compound  space group  method  volume [Å³/atom]
Ba₄ZnCuH₁₂  Cmmm, No. 65  MACE-MPA-0 (machine-learned potential)  13.9
CaHgO₂  R3̄m, No. 166  DFT-LDA  16.2